Calculated properties

## europium gadolinium telluride (EuGd$_2$Te$_4$) (Pnma, No. 62), temperature: 300
Boltzmann equation in r²SCAN results
remark: without scattering by spins
κ$_l$,avg (300 K, phonon BTE, r2SCAN): 0.83 W/mK
lowest directional κ$_L$ at 300 K (r2SCAN, phonon BTE): 0.49 W/mK
κ$_L$,max/κ$_L$,min at 300 K (r2SCAN, BTE): 2.59

## zirconium vanadium oxide (ZrV$_3$O$_9$) (Cc, No. 9)
r²SCAN+U results
ΔE$_f$: -2.67 eV per atom

## potassium silver iodide (K$_5$AgI$_4$) (I4/mmm, No. 139), temperature: 300, carriers: holes, doping: 19
strained cells' stresses (r²SCAN+rVV10) results
longitudinal elastic stiffness given to AMSET: 22 GPa

## ZnInAsSe (Pmn2$_1$, No. 31), temperature: 900, bands: hse06, carriers: electrons, doping: 19
strained cells' stresses (r²SCAN) results
longitudinal elastic stiffness given to AMSET: 97 GPa

## strontium nickel sulfide (SrNi$_3$S$_3$) (P6$_3$/m, No. 176)
r²SCAN+rVV10 results
majority-minus-minority spin polarisation of the current: 0.00 %
root mean square Fermi velocity: 3.70 10⁵ m/s
lowest Drude plasma frequency in any crystal direction: 0.66 eV
product of bulk resistivity and electron mean free path: 26.7 10⁻¹⁶ Ω m²
(ρλ)_min (best transport axis): 9.3 10⁻¹⁶ Ω m²
highest ρλ among the transport axes: 413.1 10⁻¹⁶ Ω m²

## copper bismuth phosphide (Cu$_4$BiP$_{10}$) (R3m, No. 160)
r2SCAN results
ΔE$_f$: -0.13 eV per atom

## strontium bismuth oxide (Sr$_6$Bi$_3$O) (Cmc2$_1$, No. 36), (131)-oriented surface
r²SCAN+rVV10 results
surface energy: 0.51 J/m^2

## Pb7SeCl12 (R-3)
r²SCAN+rVV10 results
ρ: 4.77 g/cc
E$_{compound}$ − E$_{competing}$ phases: 102 meV per atom
crystal binding energy relative to isolated atoms: 3.29 eV per atom

## ZnIn$_3$AsSe$_4$ (P1, No. 1)
r²SCAN+rVV10 results
upshift of the highest-wavenumber Raman line at 1% compressive linear strain: 6.74 cm⁻¹

## Ta$_2$WOs intermetallic (Fm$\bar{3}$m, No. 225)
r2SCAN results
bulk modulus B$_0$: 287 GPa

## Ag3AsSe4 (Pmn21)
r²SCAN+rVV10 results
computed energy gap: 0.33 eV

## CaGa2H2 (P-3m1)
rev-vdW-DF2 results
ΔE$_f$: -0.39 eV per atom